Computed values

Compound & Symmetry & Case & Theory & Remark & Result & experimental value \\
\hline
SrCu2O2 & I41/amd & +0.5% biaxial strain in the (110) plane & rigid-ion Morse (force field) & doubtful: it relaxed to a cell whose proportions differ from the given one's by over 8% & energy relative to the unstrained cell 0.275 meV/atom; mean in-plane stress, positive in tension 0.640 GPa & - \\
ZrW$_{2}$MoC$_{4}$ & C2/m, monoclinic & - & DFT-r2SCAN & - & formation energy -0.2 eV per atom & - \\
Sr$_{2}$LuInTe$_{4}$ & Cmmm, orthorhombic & P2/m ordering, 62% unlike pairs & PET-OMat-S (machine-learned potential) & - & volume 36 Å³ per atom & - \\
RbVBr$_{3}$ & P6$_{3}$/mmc, hexagonal & ε_[1$\bar{1}$00] = -0.75%, uniaxial & DFT-PBEsol & - & largest spin moment on one atom 2.589 μB; energy relative to the unstrained cell 0.161 meV/atom; uniaxial stress, positive in tension -0.202 GPa & unstrained RbVBr3 (hexagonal, P63/mmc): ordered moment 1.5 μB (for V, extrapolated to 0 K) \\
AgCdInSe$_{3}$ & Cc, monoclinic & - & DFT-HSE06 & - & density 5.543 g/cm³; mean distance to the nearest neighbour 2.601 Å; lattice constant a 7.507 Å; lattice constant b 12.95 Å; lattice constant c 7.509 Å; β of the conventional cell 110.2 ° & - \\
ZnSeO4 & I41/a & - & DFT-HSE06 & - & calculated band gap 4.3 eV & - \\
V$_{3}$Si$_{2}$C$_{2}$N$_{3}$ & R3m, rhombohedral & - & DFT-PBEsol & - & density of states within about 0.2 eV of the Fermi level 0.468 states/eV per atom; spin polarisation near the Fermi level 3.47 %; largest spin moment on one atom 0.290 μB & - \\
LaYScAlO$_{6}$ & R3, rhombohedral & - & MACE-MPA-0+D3(BJ) (machine-learned potential) & - & elastic constant C44 78.75 GPa; Poisson's ratio (Hill average) 0.275; longitudinal speed of sound in a polycrystal 7.172 km/s; transverse speed of sound in a polycrystal 3.998 km/s; elastic Debye temperature 582.8 K & - \\
Ta$_{2}$Mo$_{4}$C$_{3}$ & Cm, monoclinic & - & PET-OMat-S (machine-learned potential) & - & lowest optical phonon at the zone centre (negative if imaginary) 124.4 cm⁻¹ & - \\
Ti$_{3}$CoS$_{6}$ & R3, rhombohedral & R3 ordering, 55% unlike pairs & DFT-r2SCAN & - & largest spin moment on one atom 1.949 μB; energy relative to the R-3 order 33.66 meV/atom & - \\
Os4FeGa5 & P4/mmm & +1.6% biaxial strain in the (110) plane & DFT-PBEsol & doubtful & energy relative to the unstrained cell 8.439 meV/atom & - \\
C$_{2}$N$_{2}$Te & Cmce, orthorhombic & pressure: 4.5 GPa & r²SCAN+D3(BJ) & - & mean electron effective mass 0.77 electron masses & - \\
U$_{2}$N$_{2}$Te & P$\bar{3}$m1, trigonal & - & DFT-PBEsol & without LO-TO splitting & highest zone-center phonon frequency 430 cm⁻¹ & - \\
AgAlSe$_{2}$ & Ibam, orthorhombic & - & r²SCAN+D4 & - & mean electron effective mass 0.23 electron masses & - \\
CO$_{2}$ & P4$_{2}$/mnm, tetragonal & pressure: 1.5 GPa & sX-LDA & - & calculated smallest direct gap 8.545 eV; hole mass (harmonic mean over directions) 2.599 m_e & - \\
Ba$_{3}$FeSn$_{2}$O$_{9}$ & P$\bar{3}$m1, trigonal & pressure: 10 GPa & PBEsol+SOC & doubtful: the smearing may have much effect on the result & net magnetic moment 0.3 μB per atom & - \\
Sn$_{3}$Pb$_{3}$Se$_{5}$Te & P3m1, trigonal & - & SevenNet-l3i5 (machine-learned potential) & - & volume 30 Å³ per atom & - \\
NbMoCo & Cm & at 7.5 GPa & DFT-PBEsol & - & density of states within about 0.4 eV of the Fermi level 1.000 states/eV per atom & - \\
C40 TaGe$_{2}$ & - & - & optB86b-vdW & - & formation energy -0.2 eV per atom & - \\
RhCo$_{3}$ & P$\bar{6}$m2, hexagonal & +1% [0001] uniaxial strain, lateral dimensions fixed & r²SCAN+rVV10 & - & density of states within about 0.2 eV of the Fermi level 0.788 states/eV per atom; mean Fermi velocity 3.865 10⁵ m/s; spin polarisation near the Fermi level -60.99 %; largest spin moment on one atom 1.935 μB & - \\
VHf3S4Te4 & P3m1 & - & TPSS & - & net magnetic moment 0.1 μB per atom & - \\
Mg$_{2}$Fe$_{2}$Ge$_{2}$N & C2/m, monoclinic & +1.5% isotropic strain within the (010) plane & OFR2 & - & density of states within about 0.2 eV of the Fermi level 0.553 states/eV per atom & - \\
AgCuBi$_{2}$O$_{2}$S$_{2}$ & P$\bar{4}$m2, tetragonal & - & evGW0@r²SCAN & - & onset of strong absorption (10 per μm) 2.310 eV; reflectance at 589 nm 31.91 %; refractive index at 589 nm 3.590; extinction coefficient at 589 nm 0.153; refractive index at 193 nm 2.329; extinction coefficient at 193 nm 2.055 & - \\
Nb5W4Ta & P4/mmm & - & DFT-PBEsol & doubtful & shear modulus (Hill average) 71.18 GPa; Young's modulus (Hill average) 193.9 GPa; elastic constant C44 57.75 GPa; Poisson's ratio (Hill average) 0.362; longitudinal speed of sound in a polycrystal 4.900 km/s; transverse speed of sound in a polycrystal 2.277 km/s & - \\
TaO$_{2}$ & I4$_{1}$/a, tetragonal & - & r²SCAN+D3(BJ) & - & mean electron effective mass 1.40 electron masses & - \\
MoW$_{6}$ & C2/m, monoclinic & - & DFT (LDA) & - & density of states within about 0.2 eV of the Fermi level 0.507 states/eV per atom & - \\
NaAlGeSe4 & I-4 & - & DFT-PBEsol & - & elastic Debye temperature 179.0 K & - \\
Sc4AuHgC2 & P-6m2 & - & WC & - & calculated band gap 0.0 eV & - \\
Pd$_{4}$Co$_{5}$ & I4/mmm, tetragonal & spin-unpolarized & MS-PBEl & - & density of states within about 0.2 eV of the Fermi level 2.064 states/eV per atom & - \\
ordered Tl$_{2}$Cd$_{0.5}$Hg$_{0.5}$SiSe$_{4}$ & P$\bar{4}$2m, tetragonal & - & SOGGA11-X & - & onset of strong absorption (10 per μm) 3.692 eV; reflectance at 589 nm 20.56 %; refractive index at 589 nm 2.659; refractive index at 193 nm 2.754; extinction coefficient at 193 nm 2.009 & - \\
Re$_{3}$MoS$_{4}$Te$_{4}$ & R3m, rhombohedral & - & DFT (LDA) & - & density of states within about 0.4 eV of the Fermi level 0.312 states/eV per atom & - \\
Mn$_{2}$P & P6$_{3}$/mmc, hexagonal & - & PET-OMat-S (machine-learned potential) & - & elastic constant C44 111.4 GPa; Poisson's ratio (Hill average) 0.262; longitudinal speed of sound in a polycrystal 6.437 km/s; transverse speed of sound in a polycrystal 3.655 km/s; elastic Debye temperature 531.9 K & - \\